With r2SCAN, we obtain for the M'-LuTaO4 (10-1) surface (O-terminated, with LuTaO2 beneath) a filled surface states above valence top of 0.72 eV and a tensile surface stress averaged over directions of 2.4 N/m.

Calculations on the BaSr2MgSi2O8 (11-20) surface (P-3m1) (terminated by 2 O, with BaSr2MgSi2O4 beneath) with r2SCAN yield a filled surface states above valence top of 0.54 eV, an empty surface states below conduction bottom of 1.19 eV and a tensile surface stress averaged over directions of 0.6 N/m.

Calculations on the (101) surface of In2TiO5 (Pnma) (ending in TiO2 over InO) with r2SCAN yield a filled surface states above valence top of 0.41 eV and a tensile surface stress averaged over directions of 3.8 N/m.

With r2SCAN, we obtain for the triclinic Mg2B2O5 (10-1) surface (O-terminated, with Mg beneath) a filled surface states above valence top of 0.51 eV, an empty surface states below conduction bottom of 0.74 eV and a tensile surface stress averaged over directions of 0.8 N/m.